Y5Co4Cu (space group P4/mmm) / r2SCAN / density of states within about 0.2 eV of the Fermi energy: 0.536 states/eV per atom / near-E<sub>F</sub> spin polarization: 6.13 % / largest on-site spin moment: 1.371 μB
PbCrF<sub>6</sub> (space group No. 148), on the lattice of PbMoF6 / LDA+U+SOC / density of states within about 0.2 eV of the Fermi energy: 0.657 states/eV per atom / largest on-site spin moment: 2.122 μB / highest atom-resolved orbital moment m<sub>L</sub> in absolute value: 0.024 μB
AgCuIn (space group No. 107), -4.5% biaxial strain in the (100) plane / WC / density of states within about 0.2 eV of the Fermi energy: 0.256 states/eV per atom / average electron speed at the Fermi level: 11.49 10⁵ m/s / E<sub>strained</sub> − E<sub>unstrained</sub>: 3.311 meV/atom / ⟨σ<sub>∥</sub>⟩ (tension positive): -0.628 GPa
Sn<sub>3</sub>S<sub>3</sub>Se<sub>2</sub>Te (space group No. 156) / rVV10 / density of states within about 0.2 eV of the Fermi energy: 0.451 states/eV per atom